We ran rev-vdW-DF2 on BiNbTe₄ (space group P2₁/m) and found that its volume is 31.4 Å3/atom.